crystal & symmetry & system & method & remark & substitution energy [eV] \\
\hline
orthorhombic AuAlS$_2$ & Ibam, orthorhombic & Si on the Al site (SiAl), sublattice concentration 1/8 & r2SCAN+D3(BJ) & - & 3.19 \\
monoclinic YSc$_5$AlN$_7$ & Cm, monoclinic & P on the N site (PN) (site 2 of 7), sublattice concentration 1/14 & LDA & doubtful: it includes the strain energy of another functional's geometry & 3.40 \\
Mo3Te4 & R-3 & Cl substituting for Te (3-fold site), 1 in 16 & r2SCAN & - & -1.10 \\
ZnInGeAs3 & Cm & Ga substituting for Zn, 1 in 6 & MACE-MPA-0 (machine-learned potential) & - & 0.12 \\
orthorhombic RhAsS & Pca2$_1$, orthorhombic & Ni on the Rh site (NiRh), sublattice concentration 1/8 & r2SCAN & - & 1.46 \\
tetragonal CuAl$_3$P$_2$Se$_2$ & P$\bar{4}$m2, tetragonal & S on the P site (SP), sublattice concentration 1/8 & r2SCAN & - & 0.64 \\
tetragonal CuInSiSe$_4$ & I$\bar{4}$, tetragonal & B on the Si site (BSi), sublattice concentration 1/5 & PBEsol & - & 1.54 \\
Pt6CuSb & Fm-3m & Bi substituting for Sb, 1 in 4 & GAM & doubtful: it includes the strain energy of another functional's geometry & 1.12 \\
orthorhombic La$_2$TiIr$_3$Si$_4$ & C222, orthorhombic & As on the Si site (AsSi) (site 2 of 3), sublattice concentration 1/12 & r2SCAN+SOC & doubtful: it includes the strain energy of another functional's geometry & 0.42 \\
Ti5CuSb3 & P63/mcm & Pb substituting for Sb, 1 in 12 & SevenNet-l3i5 (machine-learned potential) & - & 1.23 \\
trigonal SnGeSi$_{10}$ & P3m1, trigonal & C on the Si site (CSi) (site 9 of 10), sublattice concentration 1/40 & PBEsol & - & 2.11 \\
monoclinic Sr$_2$CrNbO$_6$ & C2/m, monoclinic & F on the O site (FO) (5-fold site), sublattice concentration 1/18 & HSE06 & not the ground state; doubtful: it includes the strain energy of another functional's geometry & 0.65 \\